Calculated properties

beta-LiAsSe2, conduction electrons / HSE06 + spin-orbit coupling / S (300 K, doping 1e+18 cm⁻³): -501 μV/K / S (300 K, doping 1e+19 cm⁻³): -306 μV/K / S (300 K, doping 1e+20 cm⁻³): -129 μV/K / S (300 K, doping 1e+21 cm⁻³): -29 μV/K
MgCd2O3 (space group Cc), p-type conduction / HSE06 + spin-orbit coupling / S (300 K, doping 1e+18 cm⁻³): 663 μV/K / S (300 K, doping 1e+19 cm⁻³): 466 μV/K / S (300 K, doping 1e+20 cm⁻³): 281 μV/K / S (300 K, doping 1e+21 cm⁻³): 140 μV/K
Cu3NbTe3S (space group R3m), conduction electrons / HSE06 + spin-orbit coupling / S (300 K, doping 1e+18 cm⁻³): -609 μV/K / S (300 K, doping 1e+19 cm⁻³): -411 μV/K / S (300 K, doping 1e+20 cm⁻³): -220 μV/K / S (300 K, doping 1e+21 cm⁻³): -67 μV/K
MoO3 (space group Pnma), conduction electrons / r²SCAN + spin-orbit coupling / S (300 K, doping 1e+18 cm⁻³): -605 μV/K / S (300 K, doping 1e+19 cm⁻³): -409 μV/K / S (300 K, doping 1e+20 cm⁻³): -225 μV/K / S (300 K, doping 1e+21 cm⁻³): -60 μV/K
BaNi2P4 (space group Immm), conduction electrons / r²SCAN + spin-orbit coupling (remark: The undoped crystal's own electrons and holes change the coefficient by 10 μV/K or more up to 10²¹ per cm³ at 300 K, up to 10²¹ at 600 K and up to 10²¹ at 900 K, and the second set's often at heavier doping and lower temperature too. Those values, of which some even have their sign reversed, hang on the overlap, and on giving electrons and holes the same relaxation time. r2SCAN can close a real gap. HSE06 gives these bands no gap) / S (300 K, doping 1e+18 cm⁻³): 6 μV/K / S (300 K, doping 1e+19 cm⁻³): 6 μV/K / S (300 K, doping 1e+20 cm⁻³): 6 μV/K / S (300 K, doping 1e+21 cm⁻³): 6 μV/K
Bi4Ti3O12 (space group Pc), p-type conduction / HSE06 + spin-orbit coupling / S (300 K, doping 1e+18 cm⁻³): 697 μV/K / S (300 K, doping 1e+19 cm⁻³): 499 μV/K / S (300 K, doping 1e+20 cm⁻³): 301 μV/K / S (300 K, doping 1e+21 cm⁻³): 114 μV/K
Cd3Zn2TeSe4 (space group Imm2), conduction electrons / HSE06 + spin-orbit coupling / S (300 K, doping 1e+18 cm⁻³): -222 μV/K / S (300 K, doping 1e+19 cm⁻³): -75 μV/K
Ca3InAs2N (space group Immm), conduction electrons / HSE06 + spin-orbit coupling / S (300 K, doping 1e+18 cm⁻³): -97 μV/K / S (300 K, doping 1e+19 cm⁻³): -62 μV/K / S (300 K, doping 1e+20 cm⁻³): -49 μV/K